Computed values

HSE run on Ga6PAs5 in C2 finished: calculated smallest valence-to-conduction band gap at the same k-point = 1.503 eV
HSE run on SrSnS2(010) in P21/m, no. 11, 10.4 Å film finished: calculated smallest valence-to-conduction band gap at the same k-point = 1.211 eV